Calculated properties

With MEAM (force field), we obtain for Co3Cu2 [P3m1] (+2% biaxial strain in the (0001) plane) a total energy per atom referenced to zero strain of 8.343 meV/atom and an average in-plane stress (tensile positive) of 5.588 GPa.